{"formula": "CoV3P4", "sg": "Pm, no. 6", "xc": "PET-OMat-S (machine-learned potential)", "volume [Å³ per atom]": 13.0}
{"formula": "NaSeO4", "sg": "P-1, no. 2", "xc": "N12-SX", "theoretical smallest direct gap [eV]": 5.300}
{"formula": "Ag7Ni", "sg": "C2/m, no. 12", "xc": "r2SCAN", "density [g/cm³]": 10.30, "mean distance to the nearest neighbour [Å]": 2.756, "lattice constant a [Å]": 9.550, "lattice constant b [Å]": 2.880, "lattice constant c [Å]": 9.764, "β of the conventional cell [°]": 102.3}
{"formula": "Ba2CaRuSe6", "sg": "I4/m, no. 87", "case": "-1.2% (001) biaxial strain", "xc": "r2SCAN", "volume [Å³ per atom]": 27.2}
{"formula": "CuNb2Sb3", "sg": "P-4m2, no. 115", "xc": "HSE06", "remark": "doubtful: it includes the strain energy of another functional's geometry", "formation energy [eV per atom]": -0.27}
{"formula": "La4PdPt3Si4", "sg": "P1", "case": "P1 order", "xc": "PET-OMat-S (machine-learned potential)", "shear modulus (Hill average) [GPa]": 26.10, "Young's modulus (Hill average) [GPa]": 72.02, "highest zone-centre vibration of the computed cell [cm⁻¹]": 325.4, "energy relative to the C2 order [meV/atom]": 0.035, "Poisson's ratio (Hill average)": 0.380, "longitudinal speed of sound in a polycrystal [km/s]": 4.004}
{"formula": "MnRhCu6", "sg": "Fmmm, no. 69", "xc": "MACE-MPA-0 (machine-learned potential)", "shear modulus (Hill average) [GPa]": 53.25, "Young's modulus (Hill average) [GPa]": 141.9, "Poisson's ratio (Hill average)": 0.332, "longitudinal speed of sound in a polycrystal [km/s]": 4.901, "transverse speed of sound in a polycrystal [km/s]": 2.457, "elastic Debye temperature [K]": 351.8}
{"formula": "dhcp aluminium", "sg": "P63/mmc, no. 194", "case": "+0.75% (0001) biaxial strain", "xc": "PBEsol", "density of states within about 0.2 eV of the Fermi level [states/eV per atom]": 0.399, "mean Fermi velocity [10⁵ m/s]": 12.96, "energy relative to the unstrained cell [meV/atom]": 1.113, "mean in-plane stress, positive in tension [GPa]": 1.314}
{"formula": "Kr", "sg": "P63/mmc", "case": "-1% uniaxial strain along [1-100]", "xc": "ωB97X", "theoretical smallest direct gap [eV]": 12.92, "measured": "unstrained Kr (solid, Fm-3m): band gap = 11.6 eV (single crystal)"}
{"formula": "MoRh2", "sg": "I4/mmm, no. 139", "xc": "r2SCAN", "bulk modulus [GPa]": 270}
{"formula": "La2VNiO6", "sg": "R-3, no. 148", "case": "(0001) plane strained biaxially by +1%, remaining dimensions unchanged", "xc": "HSE06", "remark": "not the ground state", "magnetic moment [μB per atom]": 0.30}
{"formula": "CrMn2I6", "sg": "C2/m, no. 12", "case": "-0.5% (001) biaxial strain", "xc": "r2SCAN+rVV10", "volume [Å³ per atom]": 33.3}